Computed values

[r²SCAN] Si (space group Fd-3m), interstitial Ni at the 90° Shockley partial, Burgers vector 1/6⟨112⟩, line along ⟨110⟩, glide plane (111), core structure: glide set, with the double-period reconstruction, one defect per 15.4 Å of line: distance from Ni to its nearest atom (in the bulk, charge 0) = 2.29 Å, Löwdin charge of Ni (in the bulk, charge 0) = 0.51 e, relaxation volume (in the bulk, charge 0) = 4.3 Å³